DFT results

| formula | space group | method | volume [Å³/atom] |
|---|---|---|---|
| LaTa3W2MoS12 | P-1, no. 2 | r2SCAN+rVV10 | 21.1 |
| Tl2CaS4 | R-3m | HSE06+D3 | 25.6 |
| HfSeS | F-43m, no. 216 | r2SCAN+rVV10 | 24.1 |
| MoCoSi | P-62m, no. 189 | r2SCAN meta-GGA | 12.6 |
| CoNiAlSi | F-43m, no. 216 | r2SCAN meta-GGA | 11.0 |
| Ga2Al4CrV4SiO24 | P1, no. 1 | r2SCAN meta-GGA | 11.7 |
| Be2GeSiN4 | I-42m, no. 121 | r2SCAN meta-GGA | 8.8 |
| CuScGaO4 | P2/m | r2SCAN meta-GGA | 11.1 |
| PdPt3Pb4 | P-62m, no. 189 | r2SCAN meta-GGA | 23.1 |
| K3MoO5 | P4/nmm, no. 129 | r2SCAN+U | 20.3 |
| WNi13Pd2Al4 | P4/m, no. 83 | r2SCAN meta-GGA | 11.6 |
| Ni2CuAl | P-3m1 | r2SCAN meta-GGA | 11.3 |
| CsBaTa3Ru8In2Sn5 | Pmmm, no. 47 | r2SCAN+rVV10 | 18.8 |
| MnPt4 | Cmmm, no. 65 | r2SCAN meta-GGA | 15.0 |
| CsTa4Ni20Cu4Te4 | P4/mmm, no. 123 | r2SCAN+rVV10 | 15.7 |
| Os3IrAl5Si | P4mm, no. 99 | r2SCAN meta-GGA | 13.5 |